{"compound": "Ti9Nb", "space_group": "P-6m2, #187", "system": "under uniaxial strain of +1.5% in the [0001] direction", "method": "GFN1-xTB (tight binding)", "strain energy [meV atom⁻¹]": 2.591, "uniaxial stress (tension positive) [GPa]": 2.681}
{"compound": "Zr3Al", "space_group": "Pm-3n, #223", "system": "fixed Nb3Al cell", "method": "DFT-PBEsol", "compression modulus [GPa]": 198}
{"compound": "LiCrS2", "space_group": "C2/m, #12", "system": "+1.6% (001) biaxial strain, out-of-plane dimension fixed", "method": "DFT-PBEsol", "average nearest-neighbor distance ⟨dNN⟩ [Å]": 2.438, "minimum first-shell coordination distance d_min of S [Å]": 2.393, "maximum distance from S to its first-shell neighbors [Å]": 2.601}
{"compound": "W7Nb", "space_group": "P-4m2", "method": "PET-MAD-S 1.6 (machine-learned potential)", "volume per atom [Å^3/atom]": 16.4}